{"compound": "Se₅Sn₇Te₂", "space_group": "R3̄m", "system": "+4.5% shear strain between [11-20] and [0001]", "method": "rev-vdW-DF2", "E(ε) − E(0) [meV per atom]": 8.184, "shear stress σs [GPa]": 1.947}
{"compound": "AsNaO₄Zn", "space_group": "I4̄", "system": "-2% uniaxial strain along [100]", "method": "r²SCAN", "E(ε) − E(0) [meV per atom]": 0.596, "stress along the uniaxial loading direction (positive for tension) [GPa]": -0.663}